compound, system, method, remark, result
CH₃CH₂OH* → CH₃CH₂O* + H* on Ir(111) at an hfac precoverage of 1.9 nm⁻², "1.61 nm² cell, hfac: hexafluoroacetylacetonate", harmonic transition-state theory on r2SCAN+rVV10//rev-vdW-DF2, the same calculation in rev-vdW-DF2 missed its lab check on clean surfaces' barriers, "log10(kf/s⁻¹) at 200 °C 2.4; log10(kf/s⁻¹) at 300 °C 4.3; log10(kf/s⁻¹) at 400 °C 5.6; log10 of the reverse rate constant in s⁻¹ at 300 °C, per site at unit coverages 8.3"
reaction Ni(EtCp)2* → Ni(cyclo[C(CHCH3)CHCHCHCH])(EtCp)* + H* on Al/Ni-terminated NiAl(110) precovered with 7.3 CH3 per nm², slab area 1.64 × 10⁻¹⁴ cm² per cell, harmonic transition-state theory on rev-vdW-DF2, "this method missed its lab check on clean surfaces' barriers; may be too fast, as any rise to the separated fragments isn't counted", "log10(kf/s⁻¹) at 200 °C 2.4; log10(kf/s⁻¹) at 300 °C 4.2; log10(kf/s⁻¹) at 400 °C 5.5; log10 of the reactive uptake coefficient at 300 °C, excluding site blocking by the layer -8.5"
CH₃OH* → CH₃O* + H* on EtCp-precovered Ru(101̄5) (1.8 EtCp/nm²), slab area 1.69 × 10⁻¹⁴ cm² per cell, harmonic transition-state theory on RPBE//rev-vdW-DF2, -, "log10(kf/s⁻¹) at 200 °C 10.4; log10(kf/s⁻¹) at 300 °C 10.8; log10(kf/s⁻¹) at 400 °C 11.2; log10 of the reverse rate constant in s⁻¹ at 300 °C, per site at unit coverages 1.3"
reaction Al(CH3CH(CH2)CH3)Cl* → AlCl* + CH3CH(CH2)CH3* on Al/Cu-terminated η2-CuAl(001) (axes b < c < a), -, harmonic transition-state theory on rev-vdW-DF2, this method missed its lab check on barriers; the saddle has no imaginary mode on a rigid slab, "log10(kf/s⁻¹) at 200 °C 6.3; log10(kf/s⁻¹) at 300 °C 7.4; log10(kf/s⁻¹) at 400 °C 8.2; log10 of the reverse rate constant in s⁻¹ at 300 °C, per site at unit coverages 7.3"
reaction HfH(NH2)CpCl* → Hf(NH2)CpCl* + H* on Hf/N-terminated HfN(100), -, harmonic transition-state theory on rev-vdW-DF2, this method missed its lab check on barriers, "log10(kf/s⁻¹) at 200 °C 3.7; log10(kf/s⁻¹) at 300 °C 5.5; log10(kf/s⁻¹) at 400 °C 6.7; log10 of the reverse rate constant in s⁻¹ at 300 °C, per site at unit coverages 10.9"
CH₄* → CH₃* + H* on a RhAl(110) slab (Al/Rh-terminated) with a preadsorbed CH₃ coverage of 7.9 nm⁻², slab area 1.01 × 10⁻¹⁴ cm² per cell, harmonic transition-state theory on rev-vdW-DF2, this method missed its lab check on clean surfaces' barriers, "log10(kf/s⁻¹) at 200 °C -9.8; log10(kf/s⁻¹) at 300 °C -6.4; log10(kf/s⁻¹) at 400 °C -4.1; log10 of the reverse rate constant in s⁻¹ at 300 °C, per site at unit coverages 9.4; log10 of the reactive uptake coefficient at 300 °C, excluding site blocking by the layer -18.0"
reaction Rh(acac)(cod)* → Rh(acac)* + cod* on Rh(211) precovered with 11.2 B per nm², "1.78 nm² cell, acac: acetylacetonate, cod: 1,5-cyclooctadiene", harmonic transition-state theory on RPBE//rev-vdW-DF2, "the surface itself rearranges; the barrier may be far too high, as the path may not begin at the reactant's lowest pose; DFT didn't follow the whole path; may be too fast, as any rise to the separated fragments isn't counted; the reactant is unbound in this method, so this means little", log10(kf/s⁻¹) at 200 °C 2.1; log10(kf/s⁻¹) at 300 °C 4.0; log10(kf/s⁻¹) at 400 °C 5.4
dissociation of adsorbed Ta(N(CH₃)₂)4(NH₃) into adsorbed Ta(N(CH₃)₂)3(NH₃) and adsorbed N(CH₃)₂ on N-terminated ε-TaN(101̄1), -, harmonic transition-state theory on RPBE//rev-vdW-DF2, -, "log10(kf/s⁻¹) at 200 °C 13.0; log10(kf/s⁻¹) at 300 °C 13.1; log10(kf/s⁻¹) at 400 °C 13.1; log10 of the reverse rate constant in s⁻¹ at 300 °C, per site at unit coverages -9.8"